First-principles data

[r2SCAN+rVV10] monoclinic ZnAl2Te2Se2 (C2): c_v at 298 K = 0.303 J g⁻¹ K⁻¹
[r²SCAN] SnSi2S6 (C2/c): c_v at 298 K = 0.517 J g⁻¹ K⁻¹
[r2SCAN+rVV10] orthorhombic Mg2CdSeS2 (Cmc21): c_v at 298 K = 0.445 J g⁻¹ K⁻¹
[r²SCAN] hexagonal Sr3Ta6Si4O26 (P-62m): c_v at 298 K = 0.374 J g⁻¹ K⁻¹
[r²SCAN] orthorhombic LiCl·H2O (Cmcm): c_v at 298 K = 1.33 J g⁻¹ K⁻¹
[r2SCAN+rVV10] orthorhombic TlCdBr3 (Pnma): c_v at 298 K = 0.220 J g⁻¹ K⁻¹